HSE06 on r²SCAN geometries gives an O atom (bonded to 1 Ga and 2 Zn; 3.30 Å from the defect) at interstitial H (charge -1; as a hydroxyl; nearest metals Ga at 2.6 Å, Zn at 2.6 Å, Zn at 2.7 Å, In at 3.0 Å and Ga at 3.2 Å) in amorphous InGaZnO4 (remark: such values missed their lab check; a learned potential made the glass; it may ionize in a larger cell; metals trap two of the electrons, and in HSE06 such forms are almost never as stable as charge +1; includes a lasting rearrangement of the glass) a C_Q(¹⁷O) of -4.20 MHz.